Calculated properties

ωB97M-V//ωB97X-D3(BJ) run on gaseous Fe(PF3), name: (trifluorophosphine)iron (remark: a ground state's spin is unsure) finished: Fe 4s character of the orbital vacated on vertical ionization = 74 %, P 3s character of the orbital vacated on vertical ionization = 11 %, vacated-MO fraction outside the free atoms' occupied AO shells (vertical ionization) = 10 %, RMS radius of the orbital vacated by vertical ionization = 1.8 Å